Calculations on a 2D form of InYSSe2 (R3m, rhombohedral) (thickness of 2 layers) with LDA (remark: doubtful) yield an electron affinity of 6.3 eV.
Calculations on the (11-20) surface of Ge5Si2C (P3m1, trigonal) (3.8 Å slab) with r2SCAN yield an electron affinity of 4.4 eV.
With rVV10, we obtain for a 2D form of GaAsP2Se6 (R3, rhombohedral) (thickness of 2 layers) an electron affinity of 4.5 eV.
Calculations on a 2D form of GaIn3Se4 (Cm, monoclinic) (1L) with PBE+D3(BJ) (remark: doubtful) yield an electron affinity of 4.3 eV.
With BLYP, we obtain for a (11-20)-oriented slab of yttrium monoaluminate (≈8-Å-thick layer, indices in the ordered crystal's lattice basis) an electron affinity of 2.0 eV.
With optB88-vdW, we obtain for the (001) surface of TiHf3O8 (Immm, orthorhombic) (10.1 Å slab) an electron affinity of 5.4 eV.
Calculations on the (10-10) surface of wurtzite zinc(II) oxide (P6_3mc, hexagonal) (5.7 Å slab) with HSE06@PBE yield an electron affinity of 4.4 eV. When it is measured, the electron affinity is 4.6 eV (single crystal, (10-10) face, sputtered and annealed, extrapolated to time zero after annealing, ARUPS).
Calculations on the (110) surface of zincblende aluminium arsenide (F-43m, cubic) (18.2 Å slab) with HSE06@PBE yield an electron affinity of 4.1 eV. When AlAs (F-43m) is measured, the electron affinity is 3.5 eV (approximate value).
Calculations on a 2D form of Sn3SSe5 (Cm, monoclinic) (thickness of 4 layers) with PBE+D3(BJ) (remark: doubtful) yield an electron affinity of 5.2 eV.
Calculations on a (001)-oriented slab of germanium oxide (about 11 Å thick, with sulfur in place of the outermost oxygen) with PBE0@PBE yield an electron affinity of 4.6 eV.
Calculations on the (100) surface of zirconium titanate (I-4m2, tetragonal) (7.8 Å slab) with PBE yield an electron affinity of 3.9 eV.
With PBEsol, we obtain for a 2D form of GaInS2 (R3m, rhombohedral) (thickness of 2 layers) (remark: doubtful) an electron affinity of 4.3 eV.
With r2SCAN, we obtain for the (001) surface of TiMgN2 (Pnma, orthorhombic) (10.7 Å slab) an electron affinity of 2.7 eV.
With SCAN, we obtain for a (110) film of InSb (about 9 Å thick) an electron affinity of 4.0 eV.
Calculations on a 2D form of beryllium dichloride (P-3m1, trigonal) (thickness of 2 layers) with rSCAN yield an electron affinity of 1.6 eV.
Calculations on the (010) surface of M'-yttrium orthotantalate (5.4 Å slab) with PBEsol yield an electron affinity of 3.0 eV.